According to DFT (r2SCAN), Mg2Pd3In3 (space group P63/mcm) has a magnetic moment of 0.00 μB per atom. According to r2SCAN+rVV10, NaY(SeO3)2 (space group Pna21) has a magnetic moment of 0.00 μB per atom. At the vdW-DF-cx level, trigonal ordered InTe0.5S0.5 (space group P3m1) shows a magnetic moment of 0.00 μB per atom. At the DFT (r2SCAN) level, sillimanite (Al2SiO5) shows a magnetic moment of 0.00 μB per atom. At the DFT (r2SCAN) level, Mo6Fe7 mu phase shows a magnetic moment of 0.00 μB per atom. At the DFT (r2SCAN) level, hexagonal YMgZn4 (space group P6/mmm) shows a magnetic moment of 0.00 μB per atom. At the r2SCAN+rVV10 level, trigonal GaSnS3 (space group P-31m) shows a magnetic moment of 0.00 μB per atom. At the DFT (r2SCAN) level, Ti2Nb5Mo4 (space group C2/m) shows a magnetic moment of 0.00 μB per atom.